{"compound": "3C-silicon carbide", "system": "Cr substituting for Si, neutral defect with 2 unpaired electrons, concentration 1 × 10²⁰ cm⁻³", "method": "r²SCAN + T-matrix and Boltzmann transport", "remark": "this method missed its lab check; leaves out scattering by the defect's spin or reorientation", "average inverse relaxation time for phonon-defect scattering at 2 THz [ns⁻¹]": 0.11, "average inverse relaxation time for phonon-defect scattering at 3 THz [ns⁻¹]": 0.69, "average inverse relaxation time for phonon-defect scattering at 4 THz [ns⁻¹]": 3.1, "average inverse relaxation time for phonon-defect scattering at 6 THz [ns⁻¹]": 86, "average inverse relaxation time for phonon-defect scattering at 8 THz [ns⁻¹]": 120, "average inverse relaxation time for phonon-defect scattering at 12 THz [ns⁻¹]": 58}
{"compound": "β-gallia", "system": "C substituting for O, 3-fold O site (2 tetrahedral Ga neighbors), q = 0, off-site C configuration, n_def = 1e20 cm⁻³", "method": "r²SCAN + T-matrix and Boltzmann transport", "remark": "this method missed its lab check; the longest shear waves are probably too slow", "average inverse relaxation time for phonon-defect scattering at 1 THz [ns⁻¹]": 0.21}